Calculated properties

MACE-MPA-0 (machine-learned potential) gives LaTaPO (P4/nmm) a ΔEf of -2.0 eV atom⁻¹.